Al2NP (Pmc21)
functional: LDA
theoretical E_g (direct): 0.631 eV

lithium scandium iodide (LiScI4) (C2/m), nanosheet, 1 monolayer
functional: HSE06+D3
theoretical E_g (direct): 2.666 eV

Rb2HOCl (P21/m), (0 1 0) slab, 8.8 Å thick
functional: HSE06
theoretical E_g (direct): 4.672 eV

pyrite-type iron ditelluride, (0 0 1) slab, 12.4 Å thick
functional: HSE06
theoretical E_g (direct): 1.549 eV